First-principles data

Formula & Symmetry & Case & Theory & Remark & Result \\
\hline
amorphous SiO$_2$ with 4.1 OH per 100 Å² of surface & - & reaction O-H* + RuCp2 → O-Ru(C5H5)* + CpH (RuCp2 = bis(cyclopentadienyl)ruthenium) at a full inhibitor layer of bis(dimethylamino)dimethylsilane (bound by SiMe2(NMe2)2 + H* → SiC4H12N* + C2H7N; 2.1 per nm²), slab cell with a surface area of 1.45 nm² & r²SCAN+rVV10 & an unconfirmed saddle; one patch of a glass that a learned potential made; the slab has a lower form & Bader charge of the reacting O atom at the transition state -1.54 e; Bader charge of the reacting H atom at the transition state 0.29 e; Bader charge of the reacting Ru atom at the transition state 0.79 e; Bader charge of the reacting C atom at the transition state -0.13 e \\
ZnInGaO$_4$ & R3m & S substituting for O, 1×10^20 uncharged defects per cm³ at oxygen positions with 1 Ga and 3 Zn in the first shell, ordered lattice & PBEsol (partly with r²SCAN force constants) + T-matrix and Boltzmann transport & the same calculation in r2SCAN missed its lab check; the real, disordered material conducts heat much less well & mean inverse phonon lifetime at 0.5 THz from defect-induced force-constant changes alone 0.0054 ns⁻¹; mean inverse phonon lifetime at 1 THz from defect-induced force-constant changes alone 0.10 ns⁻¹; mean inverse phonon lifetime at 1.5 THz from defect-induced force-constant changes alone 0.80 ns⁻¹; mean inverse phonon lifetime at 2 THz from defect-induced force-constant changes alone 7.0 ns⁻¹; mean inverse phonon lifetime at 3 THz from defect-induced force-constant changes alone 47 ns⁻¹; mean inverse phonon lifetime at 4 THz from defect-induced force-constant changes alone 39 ns⁻¹ \\